| crystal | functional | remark | result |
|---|---|---|---|
| one Mo atom on free-standing monolayer 1T-SnS2 with one S vacancy in the upper face | RPBE on r²SCAN+rVV10 geometries | the same calculation in r2SCAN+rVV10 missed its lab check; may not be converged | E$_{TS}$ for penetration vs. adatom on the pristine sheet 0.62 eV |
| free-standing h-BN monolayer with one B vacancy and one Ti adatom, at 6% biaxial tensile strain | r²SCAN+rVV10 | this method missed its lab check | most favorable site energy, adatom on the perfect sheet as reference -10.83 eV; E$_{TS}$ for penetration vs. adatom on the pristine sheet -10.61 eV |